DFT results

Calculations on W2Co3Si (P63/mmc) with r2SCAN yield a bulk modulus of 315 GPa.
With HSE06, as a correction to r2SCAN+rVV10, we obtain for a (001)-oriented Cd4AuAl(BF4)4F12 surface (P-1) an ionisation energy by HSE06 of 12.16 eV and an electron affinity by HSE06 at the most stable face of 8.83 eV.
With r2SCAN+rVV10, we obtain for SiB5CP5 (P3m1) an energy of formation of -0.4 eV per atom.
With r2SCAN, we obtain for Lu2HfO4S (R-3m) a net moment of 0.0 μB per atom.
Calculations on BaSc4Ir4 (P4/nmm) with r2SCAN yield a shear modulus of 39 GPa and a Young's modulus of 93 GPa.
Calculations on TiNi5Pb2 (I4/mmm) with r2SCAN yield an energy of formation of -0.1 eV per atom.
Calculations on NaCaAlH2F4 (P321) with derived from HSE06, and from the study of self-trapping (r2SCAN+rVV10, with the carrier's self-interaction removed), with any spin-orbit correction yield a calculated band gap, with any spin-orbit shift, less the depth of the self-trapped hole's level of 2.04 eV.
Calculations on Sr10(AsO4)6(O2) (P-6) with HSE06 yield a calculated band gap of 4.0 eV.
With r2SCAN, we obtain for MnB3 (R-3m) a net moment of 0.0 μB per atom.
Calculations on a (0001)-oriented Rb2Zr6O6N3 surface (P63/mcm) with r2SCAN yield a work function of 2.1 eV.
Calculations on a neutral O monovacancy in BiCu3Ni4O12 (Im-3) (O-rich limit) with r2SCAN+rVV10 yield a defect formation energy of 1.9 eV.
Calculations on a (101)-oriented ordered GeSe1.5S0.5 surface (I212121) with band alignment in G0W0 (on r2SCAN's bands) (remark: about 1.1 eV less on a face of like energy) yield an ionisation energy by G0W0 at the most stable face of 7.22 eV and an electron affinity by G0W0 of 5.15 eV.
Calculations on Pt2FeAl (P4/mmm) with r2SCAN yield a density of 13.95 g/cm³, an energy above competing phases of 24 meV/atom, a cohesive energy of 5.60 eV/atom and a states at Fermi level of 0.34 per eV per atom.
With HSE06, we obtain for BiScO4 (P2/c) a calculated least direct gap of 2.82 eV, a calculated band gap with spin-orbit coupling of 2.83 eV, a density of 7.04 g/cm³ and an energy above competing phases of 54 meV/atom.
Calculations on a (001)-oriented Ti2V2Mo6ZnGe3C8 surface (Aem2) (slab: large) with r2SCAN yield an adsorption energy of F by r2SCAN of -1.97 eV.
Calculations on Sr2CaZnGaAsO4 (P21/m) with r2SCAN yield a net moment of 0.0 μB per atom.
With r2SCAN, we obtain for TiGeAs (P4/nmm) an energy of formation of -0.6 eV per atom.
Calculations on Cs2MgTe2 (P42/mnm) with r2SCAN+rVV10 yield a volume of 55 Å³ per atom.
Calculations on TiNb3In10 (Amm2) with r2SCAN yield a net moment of 0.0 μB per atom.
Calculations on BaSrCuGaO3Se (P4/nmm) with HSE06+D3 yield a calculated least direct gap of 1.69 eV, a calculated band gap with spin-orbit coupling of 1.60 eV, a density of 6.57 g/cm³ and an energy above competing phases of -12 meV/atom.
With r2SCAN+rVV10, we obtain for a (01-15)-oriented In3SbSe3 surface (P3m1) (remark: may be polar) a surface energy of 0.7 J/m².
With r2SCAN, we obtain for CsSc3Hf2N6 (P-3m1) a density of 7.39 g/cm³, an energy above competing phases of 25 meV/atom and a cohesive energy of 6.34 eV/atom.
Calculations on a (001)-oriented Cd2Zn4(NH2)3F9 surface (Cmc21) with r2SCAN (remark: may be polar) yield a surface energy of 0.5 J/m².
With r2SCAN, we obtain for a neutral Se vacancy in Ca4As2Se (R-3m) a change of the net moment by a vacancy of 0.00 μB.